At the r²SCAN level, As on a lattice site adjacent to Zn on a lattice site in diamond cubic silicon (lowest-energy configuration for each charge state) shows a relaxation volume in charge state -1 with the Fermi level at the valence band maximum of 3.2 Å³, a relaxation volume ΔV_rel of the -1 charge state, Fermi energy at the conduction band edge of 6.0 Å³, a strain derivative of the defect formation energy, dE_f/dε, for biaxial tension in the (001) plane, q = -1, EF at the VBM of -24 meV/%, a strain sensitivity of the defect formation energy under [110] uniaxial tensile stress, signed minimum over orientations (q = -1, Fermi level at VBM) of -13 meV/% and a max ∂E_form/∂ε for [110] uniaxial stress, tension positive, maximum taken over orientations, charge state q = -1, εF = VBM of -10 meV/%.

At the DD-r²SCAN level, substitutional N on the O site in theta-aluminum oxide (lowest-energy configuration for each charge state) (remark: not checked against measurements) shows a relaxation volume in charge state -1 with the Fermi level at the valence band maximum of 3.5 Å³, a relaxation volume ΔV_rel of the -1 charge state, Fermi energy at the conduction band edge of -3.7 Å³, a strain derivative of the defect formation energy, dE_f/dε, for biaxial tension in the (001) plane, q = -1, EF at the VBM of -82 meV/% and a slope of defect formation energy vs. tensile strain, uniaxial stress along [100], charge -1, Fermi level at the valence band edge of -30 meV/%.